First-principles data

| crystal | symmetry | case | functional | remark | result |
|---|---|---|---|---|---|
| Ge(110), with one F on each top Ge atom | - | etch step (*Ge)(*GeF)GeF2 + F(g) → (*GeF)GeF3 + *Ge• (F• breaking the Ge-Ge back bond; once the site has reacted with 1 F2), 1.36 nm² cell | HSE06-D3(BJ)//r2SCAN+rVV10 | not checked against measurements | E(product) − E(separated reactants) -3.28 eV; E_rxn at the lowest-energy site found, separated reactants → product -3.49 eV |
| gas-phase reaction Sc(C(CH3)3)Cl₂ + e⁻ → ScCl₂ + C(CH3)3⁻ | - | - | r2SCAN-D4//ωB97X-D3(BJ) | not checked against measurements | thermochemical threshold at 0 K 2.76 eV |
| AlN(0001) with 75% OH and 25% H₂O on the top-layer Al sites | - | Si atom (in ClH2Si; bonded to 2 H and Cl, and to O of the surface) of reacted SiH2Cl2 (split into ClH2Si (on O) and Cl (with no bond to the surface)), surface coverage 1.00 nm⁻² | PBEsol ΔSCF on r2SCAN+rVV10 geometries | its lab check passed, but had no case like this; the slab has an unscreened polarization field; the surface is metastable, as it has a lower form; the slab's own field lowers the top's lines by roughly 0.55 eV against the substrate's; other products may be lower | Si 2p3/2 core ionization energy (relative to the vacuum level of the surface with no adsorbate, calibrated using one experimental peak) 106.25 eV |
| copper dialuminide | I4/mcm | freestanding (110) thin film (t = 4.8 nm), atomic layers: 45, termination: Al on both faces, as-cut spacing to next Al layer: 1.35 Å, temperature: 300 K, transport direction: [001], projection: atomic spheres | r²SCAN | - | G_layer/G_total (ballistic, layer 43 from the top, Cu) 5.0 %; G_layer/G_total (ballistic, layer 44 from the top, Al) 0.9 %; G_layer/G_total (ballistic, layer 45 from the top, Al) 2.1 % |
| B-on-Si substitution at the tetragonal-MoSi₂(110)/α-quartz-SiO₂(0001) coincidence interface, O-terminated on the SiO₂ side | - | Si replaced by a solute atom 2.5 Å from the interface, coverage one solute per 1.59 nm², 9 and 7 surface cells matched, relative rotation 19°, SiO₂ strained 4.4% and 4% | r²SCAN | not checked against measurements; an idealized interface, with no sites tried inside the SiO2; the partner has distorted; the solute relaxes over 1 Å off that site | bulk-to-segregation-site energy difference for the solute, substitutional in bulk MoSi₂ as reference (negative = exothermic segregation) -0.57 eV |
| GaSb | F-43m | in shear on (001) along [110], other stresses relaxed | r²SCAN | - | energy increase ΔE relative to the unsheared crystal at 1.4% shear strain 0.8 meV atom⁻¹; energy increase ΔE relative to the unsheared crystal at 3.5% shear strain 4.8 meV atom⁻¹; energy increase ΔE relative to the unsheared crystal at 7% shear strain 19.0 meV atom⁻¹; energy increase ΔE relative to the unsheared crystal at 10.5% shear strain 42.0 meV atom⁻¹; energy increase ΔE relative to the unsheared crystal at 14% shear strain 73.0 meV atom⁻¹; energy increase ΔE relative to the unsheared crystal at 17.5% shear strain 110.3 meV atom⁻¹ |
| amorphous In-Zn oxide (In:Zn = 2:1) | - | O atom (bonded to 3 In and 1 Zn at 1.97 to 2.37 Å), defect-free, quenched sample 7 | LAK on r2SCAN geometries | such values missed their lab check; a learned potential made the glass | NQCC C_Q for ¹⁷O -3.45 MHz |
| bare Ru(0001) | - | gain peak (mostly the antisymmetric N-C stretch of CH3 bonded to N) in the infrared difference spectrum (after less before, reacting groups only, field normal to the surface, 20 cm-1 line width) of the step Ti(NMe2)4 → Ti(NMe2)3* + NMe2*, 1.0 nm² cell | r2SCAN+rVV10 | not checked against measurements; the product may have lower forms | per-cell gain in infrared absorption intensity, given as that of one equally tall line 1.4 km/mol |